The (110) face of beta-Co$_2$P$_2$O$_7$ (slab thickness = 5.0 Å) was studied in hybrid DFT (HSE06), where its maximum site-projected spin moment equals 2.680 μ_B.
K2NbCl2Br4 (C2/m) was studied in DFT (r2SCAN), where its cell volume per atom equals 30 Å³/atom.
The (100) face of CsCu$_2$Cl$_2$I (P2$_1$/m, no. 11) (slab thickness = 21.2 Å) was studied in GAM (remark: doubtful: it includes the strain energy of another functional's geometry), where its surface energy equals 0.1 J m-2.
Within DFT-PBEsol, the (11$\bar{2}$0) face of GdB$_2$ (P6/mmm, no. 191) (slab thickness = 4.9 Å) is found to have a mean distance to the closest neighbouring atom of 2.043 Å, a separation of the film's two opposite outermost atomic planes of 3.571 Å and a shortest interatomic distance d$_{min}$ of 1.694 Å.